Simulation summary

Formula	Symmetry	Case	Functional	Remark	Result
(100)-oriented RhCo2Ni surface	I4/mmm	7.1 Å film	DFT (LDA)	doubtful: it includes the strain energy of another functional's geometry	surface energy γ 3.21 J/m²
(11-20)-oriented TaVB4 surface	P6/mmm	7.6 Å film	hybrid DFT (HSE06)	doubtful: it includes the strain energy of another functional's geometry	surface energy γ 2.87 J/m²
(10-10)-oriented AgMnSe2 surface	P-3m1	13.0 Å film	optB88-vdW	-	work function 5.38 eV
Sr2MgPd4Sb3	P-4m2	neutral Sb vacancy defect (5-fold site), 30-atom cell	r2SCAN+SOC	-	density of states within about 0.4 eV of the Fermi energy 0.399 states/eV per atom
Ag12In3Sn	Fmmm	-	hybrid DFT (HSE06)	-	density of states within about 0.4 eV of the Fermi energy 0.266 states/eV per atom
RbK3ZnP2	R3m	-	DFT (PBEsol)	-	electron effective mass m* 0.27 m0
Ge7Si	Pm	neutral Ge vacancy defect (site 4 of 14), 32-atom cell, Si-rich	r2SCAN-L	doubtful: it includes the strain energy of another functional's geometry	E_f 2.24 eV
MnAgZn	P4/nmm	-	PET-OMat-S (machine-learned potential)	-	enthalpy of formation -0.01 eV atom⁻¹
SiO2	Cc	Sb substituting for Si (site 2 of 2), 1 in 12	N12	doubtful: it includes the strain energy of another functional's geometry	substitution energy 6.47 eV
Si2GeSn	Fmm2	(010) surface, 14.5 Å film, hydrogen-capped	DFT (LDA)	-	computed electronic band gap 0.41 eV
Ti2NbAl3	Cmmm	substitutional Zn on the Al site (next to 4 Al, 2 Nb and 6 Ti), 1 in 18	DFT (PBEsol)	-	density of states within about 0.4 eV of the Fermi energy 0.705 states/eV per atom
(110)-oriented PdAgZn2 surface	Fm-3m	10.8 Å film	r2SCAN+D3(BJ)	-	surface energy γ 1.52 J/m²